Calculated properties

Cs₄AuBr₃ (Cmmm, orthorhombic), neutral native cesium interstitial (Csᵢ), 32-atom simulation cell, with respect to the elemental phases
functional: PBEsol
defect formation energy: 1.29 eV